| Compound | Theory | Energy of the broken-symmetry doublet relative to the quartet [kJ/mol] |
|---|---|---|
| gaseous RuHI2 | r2SCAN-D4//PBE0-D3(BJ) | 43.9 |